Simulation summary

the reactant complex of the gas-phase reaction MoOF4 + Si(NH2)4 → Mo(OSi(NH2)3)(NH2)F4, singlet; second reactant: a molecular model of an amino group; surface modeled: silicon nitride by PW6B95-D3(BJ)//ωB97X-D3(BJ) (remark: not checked against measurements) -> enthalpy at 298 K relative to the separated reactants -69.1 kJ/mol
an intermediate of the gas-phase oxidative addition Ni(CO)3 + SiH2Cl2 → Ni(SiH2Cl)Cl(CO)3, singlet, with both the old and the new bonds, off the path by PW6B95-D3(BJ)//ωB97X-D3(BJ) (remark: not checked against measurements) -> enthalpy at 298 K relative to the separated reactants 33.0 kJ/mol
the reactant complex of the gas-phase protolysis GeCl4 + N2H4 → GeCl3NHNH2 + HCl, singlet by r2SCAN-D4//ωB97X-D3(BJ) (remark: not checked against measurements) -> enthalpy at 298 K relative to the separated reactants -45.5 kJ/mol
reactant complex of the gas-phase oxidative addition Rh(acac)(CO) + CH3OH → RhH(CH3O)(acac)(CO), singlet; acac: acetylacetonate by r2SCAN-D4//ωB97X-D3(BJ) (remark: not checked against measurements) -> enthalpy at 298 K relative to the separated reactants -116.4 kJ/mol